DFT results

crystal	system	method	remark	ΔE_init(Ge 2p) relative to the mean binding energy inside defect-free Si0.5Ge0.5 [eV]	final-state shift ΔE_fin(Ge 2p) relative to the defect-free Si0.5Ge0.5 interior mean [eV]
coherent Si0.5Ge0.5/Si(001) heterostructure with Si0.5Ge0.5 strained to the substrate	Ge atom (bonded to 1 Si at 2.41 Å and 2 Ge at 2.46 to 2.53 Å; 2.0 Å from the defect's centre; 2.0 Å into the Si0.5Ge0.5 from the interface) at a Si vacancy (charge -1; spin moment 1 μB; 0.7 Å into the Si0.5Ge0.5 from the interface) in a stack	PBEsol ΔSCF on HSE06 geometries	atoms' shifts narrowly missed their lab check; one small model of the interface	-0.49	-0.20